First-principles data

Crystal	Symmetry	Theory	Remark	E_f [eV/atom]	experimental value
NaBaZrBiO6	P42/mmc	MACE-MPA-0+D3(BJ) (machine-learned potential)	-	-2.38	-
Na2TiCr2O7	No. 69	PBE+U	-	-2.37	-
MoSnSi	No. 153	r²SCAN+D3(BJ)	-	0.01	-
ordered CdS0.25Se0.25Te0.5	No. 111	PBEsol+D3(BJ)	doubtful: it includes the strain energy of another functional's geometry	-0.38	-
InGaAlAs3	No. 156	PET-OMAD-S (machine-learned potential)	-	-0.29	-
Ba2HgO3	No. 15	MACE-MPA-0 (machine-learned potential)	-	-1.91	-
zirconium(IV) silicate (ZrSiO4)	No. 18	r2SCAN	-	-3.12	ZrSiO4 (phase not stated): formation enthalpy -2036 kJ/mol (298 K)
K2LaAlTe4	No. 12	PBEsol	-	-0.98	-